compound	space group	theory	lowest optical phonon frequency at Γ (imaginary shown as negative) [cm-1]
C2H3CuClN	P21/m, #11	rVV10	19.78